Calculated properties

Compound & Space group & Case & Method & Remark & Formation enthalpy [eV] \\
\hline
Na3LuCl6 & R3 & neutral Na vacancy (site 2 of 3), 30-atom cell, from the pure elements & DFT (r2SCAN) & - & 5.53 \\
HfPt6Ag & P4/mmm & neutral Ag-on-Hf antisite, 32-atom cell, from the pure elements & AM05 & doubtful: it includes the strain energy of another functional's geometry & 5.01 \\
BaIrSbO6 & #149 & neutral point defect Sb_i, 27-atom supercell, referenced to the pure elements & MACE-MPA-0+D3(BJ) (machine-learned potential) & - & -1.65 \\
Ba3Nb2TiO9 & P-3m1 & neutral O vacancy (next to 2 Nb), 30-atom cell, from the pure elements & hybrid DFT (HSE06) & doubtful: it includes the strain energy of another functional's geometry & 6.59 \\
K5CoSeO2 & #123 & neutral point defect Va_Se, 36-atom supercell, referenced to the pure elements & DFT-PBEsol & - & 3.96 \\
Zr3IrRh2Zn3 & P31m & neutral Rh vacancy, 27-atom cell, from the pure elements & optB88-vdW & doubtful: it includes the strain energy of another functional's geometry & 2.48 \\
Pd3Ni3Ag2Sn4 & P2/m & neutral Pd vacancy (14-fold site), 24-atom cell, from the pure elements & hybrid DFT (HSE06) & doubtful: it includes the strain energy of another functional's geometry & 1.26 \\
Pd5AuAg2 & #55 & neutral point defect Va_Ag, 32-atom supercell, referenced to the pure elements & DFT-PBEsol & - & 1.65 \\
YRh4Ga2Al & #166 & neutral point defect Va_Rh (14-fold site), 32-atom supercell, referenced to the pure elements & DFT (r2SCAN) & - & 2.15 \\
Ni2CuIn & #119 & neutral point defect Va_In, 32-atom supercell, referenced to the pure elements & DFT-PBEsol & - & 2.37 \\
Ni3InSn5 & #191 & neutral point defect Va_Sn (next to 6 Ni), 27-atom supercell, referenced to the pure elements & MACE-MPA-0 (machine-learned potential) & - & 2.56 \\
YCuSe2 & P21/c & neutral Cu vacancy, 32-atom cell, from the pure elements & vdW-DF2 & doubtful: it includes the strain energy of another functional's geometry & -0.12 \\
pyrite-type PtP2 & Pa-3 & neutral Pt vacancy, 24-atom cell, P-rich & DFT-PBEsol & - & 3.94 \\
Ru2BiO6 & #162 & neutral point defect Va_O, 27-atom supercell, referenced to the pure elements & hybrid DFT (HSE06) & doubtful: it includes the strain energy of another functional's geometry & 1.52 \\
In3Ga3AlAs7 & #1 & neutral point defect Al_Ga (site 2 of 3), 28-atom supercell, referenced to the pure elements & DFT-PBEsol & - & -0.26 \\
CdZn2S3 & #44 & neutral point defect Va_Zn, 30-atom supercell, referenced to the pure elements & PET-OMat-S (machine-learned potential) & - & 4.19 \\
In4Ga2As3Sb3 & #156 & neutral point defect Va_Sb (site 2 of 3), 36-atom supercell, referenced to the pure elements & PET-OMat-S+D3(BJ) (machine-learned potential) & - & 1.22 \\
Pt4GaSn & #123 & neutral point defect Pt_Sn, 24-atom supercell, referenced to the pure elements & DFT-PBEsol & - & 2.47 \\
SnGe7Si4 & #6 & neutral point defect H_i, 24-atom supercell, referenced to the pure elements & optB86b-vdW & doubtful: it includes the strain energy of another functional's geometry & 1.43 \\
ordered Ni2Ge0.5Si0.5 & #99 & neutral point defect Va_Si, 24-atom supercell, referenced to the pure elements & DFT-PBEsol & - & 3.42 \\
CeZnPO & R-3m & neutral O vacancy, 32-atom cell, from the pure elements & DFT-PBEsol & - & 6.11 \\
Y8Ge3SbTe4 & R-3m & neutral Te-on-Ge antisite, 32-atom cell, from the pure elements & DFT (LDA) & doubtful: it includes the strain energy of another functional's geometry & -1.25 \\
LaRhPF & #129 & neutral point defect La_Rh, 32-atom supercell, referenced to the pure elements & DFT (r2SCAN) & doubtful: the cell, or its vacuum, may be too small for this result & 3.06 \\
Au2Sn3 & P63/mmc & neutral Sn vacancy (4-fold site), 40-atom cell, Sn-rich & LAK & doubtful: it includes the strain energy of another functional's geometry & -0.69 \\
Ba2Lu2O5 & Ima2 & neutral Ba vacancy, 36-atom cell, from the pure elements & DFT-PBEsol & - & 7.42 \\
Sr2MnWO6 & #14 & neutral point defect Va_O (site 1 of 3), 40-atom supercell, referenced to the pure elements & r2SCAN+rVV10 & not the ground state & 5.95 \\
Mo2NiAl9 & P1 & neutral Mo-on-Al antisite (site 5 of 5), 36-atom cell, from the pure elements & DFT (LDA) & doubtful: it includes the strain energy of another functional's geometry & 0.65 \\
Li2TlBiCl6 & #148 & neutral point defect Tl_i, 30-atom supercell, referenced to the pure elements & AM05 & doubtful: it includes the strain energy of another functional's geometry & 0.78 \\
Lu5Ga3O & #69 & neutral point defect Va_Ga (14-fold site), 36-atom supercell, referenced to the pure elements & DFT (r2SCAN) & - & 3.72 \\
Ta5WC6 & C2/m & neutral C vacancy (next to 6 Ta), 36-atom cell, from the pure elements & DFT-PBEsol & doubtful & 0.47 \\
Cd4HgS3Te2 & #8 & neutral point defect Hg_Te (next to 2 Cd and 2 Hg), 30-atom supercell, referenced to the pure elements & mBEEF & doubtful: it includes the strain energy of another functional's geometry & 1.96 \\
HInO2 & #198 & neutral point defect Va_In, 64-atom supercell, referenced to the pure elements & hybrid DFT (HSE06) & - & 8.24 \\